DFT results

compound; space group; case; functional; remark; result
(110)-oriented tetragonal MnFe surface; P4/mmm, no. 123; 8.6 Å thick; DFT-PBE; doubtful; N(E) within ~0.2 eV of EF 1.847 states/eV per atom
zinc-blende TlBi; -; -; PET-OMat-S (machine-learned potential); -; heat of formation 0.21 eV atom⁻¹